Crystal & Space group & System & Method & Remark & Result \\
\hline
Y2Au2Zn3 & C2/m, No. 12 & - & HSE12 & - & volume per atom 19.9 A^3/atom \\
In2AlN2As & P3m1, No. 156 & neutral H at an interstitial site, pure-element reservoirs, 24-atom supercell & PET-OMat-S (machine-learned potential) & - & defect formation energy 0.36 eV \\
Fe2RhAu (100) & I4/mmm, No. 139 & slab thickness = 7.6 Å & MS-B86bl & - & magnetic moment per atom 1.78 μB per atom \\
Co8Cu (001) & I4/mmm, No. 139 & slab thickness = 3.5 Å & r2SCAN meta-GGA & - & magnetic moment per atom 1.71 μB per atom \\
ScPdNiGa & F-43m & neutral Ni-on-Pd antisite, 32-atom cell, from the pure elements & DFT (PBEsol) & - & defect formation energy 0.50 eV \\
Ti3Rh4Pd & P4/mmm & - & DFT-LDA & doubtful: the average over energy may be far from the value at the Fermi level itself, and can even change the other way & average DOS within approximately ±0.4 eV of the Fermi level 0.674 states/eV per atom \\
Ga2Ti2O7 & P21/c & - & MACE-MPA-0 (machine-learned potential) & - & bulk modulus K 70 GPa \\
Ba3Fe3Si2TaO14 & P321, No. 150 & - & r2SCAN+rVV10 & not the ground state & maximum site-projected spin moment 3.871 Bohr magnetons \\
K2N2F & C2/m & (010) surface, 7.6 Å film & DFT (PBEsol) & - & electron work function 1.22 eV \\
Y2ScRh3 & - & (010) thin film, ~14 Å slab cut parallel to {110} of the cubic parent structure, with Pt occupying the outermost Rh sites & optB88-vdW & doubtful & average DOS within approximately ±0.2 eV of the Fermi level 0.458 states/eV per atom \\
Pt2Cu4Al9 & R3 & - & r2SCAN meta-GGA & - & cell length a 7.231 Å; c-axis lattice parameter 15.02 Å \\
CrTaC2 (110) & P4/mmm, No. 123 & slab thickness = 8.6 Å & HISS & - & average DOS within approximately ±0.2 eV of the Fermi level 0.155 states/eV per atom; degree of spin polarisation around EF 40.20 %; maximum site-projected spin moment 2.542 Bohr magnetons \\